First-principles data

B20 PdAl, Co_Pd, 1 in 16; DFT-LDA (remark: doubtful: it includes the strain energy of another functional's geometry); ΔE_sub 1.18 eV
La5Si3O [#193], S_O, 1 in 4; vdW-DF-cx (remark: doubtful: it includes the strain energy of another functional's geometry); ΔE_sub 2.00 eV
Sr3Al2Si2 [#12], Cd_Al, 1 in 10; SevenNet-0 (machine-learned potential); ΔE_sub 0.13 eV
A15 Nb3Te, P_Te, 1 in 8; DFT (r2SCAN); ΔE_sub -0.92 eV
Hf3Zr2TaN6 [#156], S_N (site 5 of 6), 1 in 24; DFT (r2SCAN) (remark: doubtful); ΔE_sub 2.63 eV
KAg2 [#194], Hf_K, 1 in 12; DFT (PBEsol) (remark: doubtful); ΔE_sub 1.59 eV
cesium metazirconate [#63], Ti_Zr, 1 in 6; DFT (PBEsol); ΔE_sub 0.41 eV
purple plague (gold dialuminide), Li_Al, 1 in 32; hybrid DFT (HSE06) (remark: doubtful); ΔE_sub 0.30 eV